Simulation summary

We ran PW91 on the (001) surface of Pt2Mo-type VNi2 (Immm) (3.8 Å film) (remark: doubtful: it includes the strain energy of another functional's geometry) and found that its surface energy σ is 2.62 J/m². We ran PET-OMat-S (machine-learned potential) on Ca6 Ge1 N2 Si1 (Fm$\bar{3}$m, no. 225) and found that its formation energy per atom is -0.70 eV/atom.